CsCl-type IrAl(110) / N-terminated rock-salt TaN(111) (7 atomic planes) / CsCl-type IrAl(110) junction, listed from the bottom up, matched at 8:12:8 surface cells, strained by up to 3.2%, each crystal's close-packed rows turned from the last one's by 7° then 7°
functional: r2SCAN
remark: an idealized interface; a layer is distorted or partly rebuilt; a lower structure may exist
interlayer distance between the lower IrAl and TaN: 1.97 Å
d$_{min}$(Al-N) between the bottom IrAl and the TaN: 1.93 Å
d$_{min}$(Al-Ta) between the bottom IrAl and the TaN: 2.90 Å
d$_{min}$(Ir-N) between the bottom IrAl and the TaN: 2.14 Å
d$_{min}$(Ir-Ta) between the bottom IrAl and the TaN: 2.70 Å

clean TiN (100) facet, tricarbonyl(trimethylenemethane)ruthenium adsorbed on a full inhibitor layer of CF3COOH (bound by CF3COOH → C2O2F3* + ½ H2; 5.6 per nm²), less one molecule per cell,, 1.78 nm² cell
functional: r2SCAN+rVV10
remark: its electronic state is in doubt
shortest distance from the molecule's H to an inhibitor's F: 2.31 Å
z-position of the precursor Ru relative to the top heavy atom of the undisturbed layer: 1.8 Å
Bader net charge of the adsorbate: 0.03 e

a free-standing (001) film of 6 cation layers cut from monoclinic (P21/c) ZrO2, at -3% biaxial strain, bare
functional: r2SCAN+rVV10
remark: not checked against measurements
⟨d$_{bond}$⟩ in cation layer 1 from the surface (both faces averaged): 2.045 Å
⟨d$_{bond}$⟩ in cation layer 2 from the surface (both faces averaged): 2.101 Å
⟨d$_{bond}$⟩ in cation layer 3 from the surface (both faces averaged): 2.110 Å

a-TiO$_2$ with a surface OH coverage of 4.1 per nm², reaction O-H* + Hf(NMe2)4 → O-Hf(NMe2)3* + HNMe2 (Hf(NMe2)4 = tetrakis(dimethylamido)hafnium) at a full inhibitor layer of butanethiol (bound by BuSH + OH* → C4H9S* + H2O; 2.7 per nm²), less one molecule per cell,, 1.46 nm² cell
functional: HSE06-D3(BJ)//r2SCAN+rVV10
remark: not checked against measurements; one patch of a glass that a learned potential made
energy change of reaction from isolated reactants to adsorbed products: -2.68 eV
reaction energy to the fully separated products, referenced to the separated reactants: -1.93 eV

Al8 Mo3 in C2/m, complex of one Al atom on an Mo site and one Mo vacancy, cell with β = 101°
functional: r2SCAN
remark: this method missed its lab check on diffusion in compounds; uses lower magnetic states in which it wasn't relaxed
effective defect formation energy in the stoichiometric compound at 300 °C: 3.70 eV

Ru(0001), with a full layer of H in fcc hollows, N atom (bonded to H, 2 C and Hf) of intact adsorbed Hf(NMe2)4, coverage 0.99 per nm²
functional: RPBE ΔSCF on r2SCAN+rVV10 geometries
remark: its lab check passed, but had no case like this; partly dissociated, with a bond stretched by over 18%; a bond of the surface opens
BE(N 1s) relative to the Fermi edge with single-line experimental calibration: 399.28 eV

gaseous Nb(NtBu)Cl, name: (tert-butylimido)chloroniobium
functional: PBE0-D3(BJ)//ωB97X-D3(BJ)
remark: not checked against measurements
VIE: 7.01 eV
AIE: 6.80 eV
vertical electron affinity: 0.94 eV

isolated neutral B–Cs atom pair, lowest electronic state found, classical scattering by the repulsive part of the potential, by centre-of-mass energy
functional: scalar-relativistic r2SCAN
remark: not checked against measurements
momentum transfer cross-section σ$_{mt}$ at a collision energy of 100 eV: 3.10 Å²
momentum transfer cross-section σ$_{mt}$ at a collision energy of 300 eV: 1.65 Å²

the Σ73 (11 -3 4)[11-2] symmetric tilt grain boundary in bcc W
functional: PBEsol
remark: not checked against measurements
W$_{sep}$ (work of separation): 5.48 J/m^2

Si (silicon), (As$_{Si}$ + F$_{i}$) complex, in its lowest form at each charge
functional: HSE06
remark: the pair may not be bound
(2+/0) charge transition level above the VBM: 0.26 eV
pressure coefficient of the (+2/0) transition level relative to the valence band maximum: -20 meV/GPa
pressure derivative of the (+2/0) level depth below the conduction-band minimum: 2 meV/GPa

elementary step *MoCl → *Mo + *Cl on the Si-terminated (110) surface of Mo$_5$Si$_3$
functional: RPBE//rev-vdW-DF2
remark: this method puts whole depositions too far uphill
ΔE of reaction with adsorbates at infinite separation: 0.80 eV

amorphous InGaZnO4 (cooled at 270 K/ps), O atom (bonded to 2 In and 1 Zn; 3.05 Å from the defect) at an O vacancy holding one H (charge -1; as H on metal; the missing O was bonded to 1 In and 2 Ga; nearest metals Ga at 1.7 Å, Ga at 1.8 Å, In at 2.5 Å, Ga at 3.4 Å and Zn at 3.4 Å)
functional: r2SCAN
remark: not checked against measurements; a learned potential made the glass; metals trap two of the electrons, and in HSE06 such forms are almost never as stable as charge +1; includes a lasting rearrangement of the glass; without the cell's charged background, about 0.2 eV higher per unit of positive charge; with the core hole its sign may differ
ΔE$_B$(O 1s, initial state) with respect to the pristine-film O average: -0.76 eV
initial-state ΔBE(O 1s) vs. the same atom without the defect: -0.06 eV

BCl$_3$ on amorphous SiO$_2$ with 4.1 Si-CH$_3$ groups/nm², coverage 0.69 per nm², reacted: split into BCH3Cl2 (with CH3 from the surface, unbound) and Cl (on Si), 1 B-Cl bond opened
functional: rev-vdW-DF2//r2SCAN+rVV10
remark: not checked against measurements; one small patch, and a learned potential made the glass; other products may be lower
reactive adsorption energy E$_{ads}$ vs. gas-phase adsorbate (more negative = stronger binding): -0.66 eV

4H-silicon carbide in P6$_3$mc, (O$_{C}$ + V$_{Si}$) complex, on the hexagonal site of C and the quasi-cubic site of Si, net spin 2 μB at charge 0 and 1 μB at charge -1
functional: HSE06
mass-weighted displacement ΔQ between charge states 0 and -1: 0.72 amu^½ Å
ΔR$_{max}$ between charge states 0 and -1: 0.05 Å

bilayer of a-HfO$_2$ on top of a-In$_3$GaZn$_2$O$_8$, model's 3 O atoms bonded to two Hf in the amorphous HfO2 in a stack
functional: PBEsol on HSE06 geometries
remark: atoms' shifts narrowly missed their lab check; one small model of the interface; includes this model's interface dipole
average O 1s binding-energy shift in the initial-state approximation, referenced to the mean of the oxygen atoms inside the amorphous In$_3$GaZn$_2$O$_8$: -0.91 eV
minimum initial-state O 1s core-level shift relative to the mean line inside the amorphous In$_3$GaZn$_2$O$_8$: -1.06 eV
O 1s ΔBE_max (initial state, vs. a-In$_3$GaZn$_2$O$_8$ interior mean): -0.68 eV

S at the asymmetric 52.2° grain boundary (3 -4 0)/(2 -11 10) (Σ75) in fcc Rh, lowest arrangement found, 3.69 solute atoms per nm²
functional: PBEsol
remark: not checked against measurements
average E$_{seg}$ per solute atom with respect to the preferred site in bulk Rh, negative if bound: -2.33 eV

O vacancy in the near-interface region of amorphous HfO$_2$ on a single WSe$_2$ layer, 5.0 Å into the amorphous HfO2 from interface 2, at a site bonded to 3 Hf
functional: HSE06+D3(BJ)
remark: one site in one model; this method missed its lab check
a$_{iso}$ (177Hf, atom with the most spin, q = +1): 114.0 MHz

Ag at the Σ27 (115)[1-10] symmetric tilt grain boundary in fcc Cu, 1.0 solute atoms per nm²
functional: PBEsol
remark: the same calculation in r2SCAN missed its lab check; may depend on the cell's size
lowest segregation energy E$_{seg}$,min with respect to the most stable solute site in bulk Cu (negative if bound): -0.48 eV

HfI$_3$(ads) on HfSi(210) (Si-term., b < c < a)
functional: detailed balance with unit sticking on rev-vdW-DF2
remark: this method missed its lab check on binding energies
log10 k$_{des}$ (s⁻¹) at 200 °C: -28.6
log10 k$_{des}$ (s⁻¹) at 300 °C: -20.5
log10 k$_{des}$ (s⁻¹) at 400 °C: -14.8

gaseous HfCpH2, name: (cyclopentadienyl)dihydridohafnium
functional: ωB97M-V//ωB97X-D3(BJ)
remark: not checked against measurements; a ground state's spin is unsure
EA (adiabatic): 0.37 eV
vertical photodetachment energy of the anion: 0.48 eV

EtOH adsorbed on fluorinated monoclinic HfO2(001), with 7.6 bridging F per nm², coverage 0.95 per nm², intact
functional: r2SCAN+rVV10
remark: one of several forms of this termination; the surface is metastable, as it has a lower form
adsorbate net charge from Bader analysis: 0.07 e
vacuum level shift upon adsorption: -0.75 eV

amorphous MoO3 with 4.1 OH per nm² (a model of molybdenum's native oxide), reaction Hf(NMe2)4 → Hf(NMe2)3* + NMe2* (Hf(NMe2)4 = tetrakis(dimethylamido)hafnium), 1.46 nm² cell
functional: HSE06-D3(BJ)//r2SCAN+rVV10
remark: r2SCAN+rVV10 missed its lab check on barriers; from a constrained structure, not a true saddle; one patch of a glass that a learned potential made
transition-state energy relative to the separated reactants: -0.81 eV

beta-silicon nitride, C$_{i}$ center, charge +1, spin 1/2, about C1 symmetry, nucleus: N with 1 C at 1.36 Å and 2 Si at 1.72 Å, 1.36 Å from the atom with the most spin
functional: HSE06
¹⁴N HFC principal value A$_{ii}$ (lowest in magnitude): 4.36 MHz
principal component of A(¹⁴N) with the second-largest magnitude: -6.22 MHz
¹⁴N hyperfine A-tensor eigenvalue with the largest absolute value: -7.28 MHz
core contribution to A$_{iso}$(¹⁴N): -2.16 MHz

perovskite SrTiO3 with 3 Sn for Ti in 8 formula units, one quasi-random cell, stress-free, space group P1
functional: r2SCAN+rVV10
remark: not checked against measurements
Δr$_{max}$(O) from the ideal site: 0.45 Å